Simulation summary

Within DFT (r2SCAN), polar orthorhombic (Pca21) HfO2 ((011) film at +3% biaxial strain, uniform polarization reversal with oxygen crossing the cation planes, through Pbcm) (remark: the same calculation in r2SCAN+rVV10 missed its lab check; real films switch at far lower fields) is found to have an intrinsic coercive field from the path's steepest slope (forward) of 16.5 MV/cm and an intrinsic coercive field from the path's steepest slope (backward) of 16.5 MV/cm.
a 3C-SiC crystal (F-43m) with 1.5×10²¹ arsenic atoms per cubic centimeter incorporated on 3.12% of its silicon sites (periodic array of neutral dopants, at the undoped r2SCAN lattice) was studied in DFT (r2SCAN) (remark: not checked against measurements), where its change from spin-orbit coupling in the Fermi level's depth in the band (undoped host with as many electrons in rigid bands) equals 0.000 eV.
An In atom (with a share of the trapped electrons; neighbours O at 2.04, 2.08, 2.20 and 2.22 Å; nearest metal Zn at 2.64 Å; 2.11 Å from the defect) at an O vacancy (charge 0; the missing O was bonded to 3 In and 1 Zn; nearest metals Zn at 1.7 Å, In at 2.1 Å, In at 2.1 Å, In at 2.6 Å and In at 3.5 Å) in amorphous In-Ga-Zn oxide (In:Ga:Zn = 2:1:1) was studied in DFT (r2SCAN) (remark: not checked against measurements; a learned potential made the glass; with the core hole its sign may differ), where its initial-state In 1s binding-energy shift (relative to its element's mean in the defect-free film) equals 0.22 eV and its initial-state In 1s binding-energy shift (relative to the same atom without the defect) equals -0.05 eV.
Ti-doped wurtzite Al0.67Sc0.33N with Ti on 12.5% of cation sites and charge-compensating vacancies on 4.17% of cation sites (stress-free, one quasi-random Al24Sc16Ti6N48 cell, single domain) was studied in r²SCAN+rVV10 (remark: not checked against measurements), where its elastic constant C11 equals 277 GPa, its elastic constant C12 equals 157 GPa, its elastic constant C13 equals 134 GPa, its elastic constant C33 equals 141 GPa and its elastic constant C44 equals 113 GPa.
Within rev-vdW-DF2, the reaction H2O* + Br* → HBr* + OH* on Si-terminated hexagonal MoSi2(10-11) (remark: not checked against measurements; the surface itself rearranges) is found to have a reaction energy (each species adsorbed separately) of 0.42 eV.
A Cu substitutional in Si-I (charge -1, no free-carrier scattering) was studied in r²SCAN + T-matrix and Boltzmann transport (remark: this method missed its lab check on dopants that give free carriers; rough, as its electronic state depends on the k-points; sensitive to a small gap between the defect's levels), where its lattice thermal conductivity at 300 K (1e17 defects/cm³) equals 164 W/(m K), its lattice thermal conductivity at 300 K (1e18 defects/cm³) equals 154 W/(m K), its lattice thermal conductivity at 300 K (1e19 defects/cm³) equals 117 W/(m K) and its lattice thermal conductivity at 300 K (1e20 defects/cm³) equals 53.6 W/(m K).
Within RPBE//rev-vdW-DF2, the reaction ScCp2Cl* + Al* → ScCp2* + AlCl* on Al/Sc-terminated Al3Sc(111) (remark: this method puts whole depositions too far uphill) is found to have a reaction energy (each species adsorbed separately) of 0.21 eV.
Interstitial Na in HfZrO4 (P-1) (an ordered alloy) was studied in hybrid DFT (HSE06) (remark: a lower state may be missing; the carriers may be the host's own; this method missed its lab check on levels), where its zero phonon line (hole capture at charge 0) equals 5.07 eV, its relaxation energy (hole capture at charge 0) equals 0.98 eV, its emission peak if radiative (hole capture at charge 0) equals 4.09 eV and its emission width at 300 K (hole capture at charge 0) equals 0.64 eV.
A Cu substitutional on Ti in intermetallic Al3Ti (I4/mmm, tetragonal) (D022 structure) was studied in LAK + defect scattering theory (remark: not checked against measurements), where its residual resistivity in the dilute limit (averaged over directions) equals 43.6 μΩ cm per at.%.
Co(EtCp) adsorbed on Si-terminated CoSi2(111) was studied in RPBE//rev-vdW-DF2 (remark: the same calculation in rev-vdW-DF2 missed its lab check), where its formation energy (against Co(s), CH4(g) and H2(g)) equals 6.92 eV.
Within DFT (r2SCAN), a Ga atom (neighbours O at 1.82, 1.84, 1.84 and 1.90 Å; nearest metal In at 3.01 Å; 2.5 Å from the defect) at interstitial H (charge +1; as a hydroxyl; nearest metals Ga at 2.5 Å, Zn at 2.5 Å, Zn at 2.7 Å, Ga at 2.8 Å and Ga at 3.0 Å) in amorphous InGaZnO4 (remark: such values missed their lab check; a learned potential made the glass; includes a lasting rearrangement of the glass) is found to have a quadrupole coupling C_Q of ⁷¹Ga of 9.7 MHz and a field-gradient asymmetry η of 0.40.
Mo on Ta's site in ferroelectric LiTaO3 (R3c) was studied in DFT (r2SCAN), where its Bader charge of the Mo atom (defect charge +1) equals 2.91 e, its Bader charge of the Mo atom (defect charge 0) equals 2.66 e, its Bader charge of the Mo atom (defect charge -1) equals 2.37 e and its Bader charge of the Mo atom (defect charge -2) equals 2.05 e.
Within r²SCAN+rVV10, monoclinic (P21/c) ZrO2 with Ca on 3.12% of the cation sites and compensating vacancies on 1.56% of the O sites (clamped to the polar phase's (001) plane at +1% biaxial strain, in its own lowest orientation, one quasi-random Zr31CaO63 cell) (remark: not checked against measurements) is found to have an energy relative to the polar Pca21 film of -28.8 meV per formula unit.
Within DFT (r2SCAN), C trapped at a vacancy of Al in CuAl2 (I4/mcm) (C next to 4 Al) (remark: rough, from a coarse k-mesh) is found to have a relaxation volume of 3.9 Å³.
Within r²SCAN+rVV10, V_O near the interface of an amorphous Al2O3 layer on bixbyite In2O3(001) (1.1 Å into the amorphous Al2O3 from interface 2, total charge 0, reaction: the O vacancy + H2 → 2 H on its cations) (remark: one path at one site in one model; an end point may not be fully relaxed; may include a change elsewhere in the stack; not checked against measurements) is found to have a reaction energy (final less initial state) of -1.21 eV.
An O atom (neighbours Ga at 1.86 Å (which has 5 O), Zn at 1.91 Å (4 O), In at 2.06 Å (5 O); 2.53 Å from the defect) at an O vacancy (charge +2; the missing O was bonded to 1 In and 2 Ga; nearest metals In at 1.8 Å, Ga at 1.9 Å, Ga at 2.2 Å, Ga at 3.5 Å and Zn at 3.7 Å) in amorphous mixed oxide of indium, gallium and zinc in the atomic proportions 1:2:1 was studied in r²SCAN with a full core hole (remark: such values missed their lab check; a learned potential made the glass; includes a lasting rearrangement of the glass), where its shift of the onset of the O K-edge absorption (relative to the same atom without the defect) equals -0.83 eV and its shift of the centroid of the O K-edge absorption (relative to the same atom without the defect) equals 0.83 eV.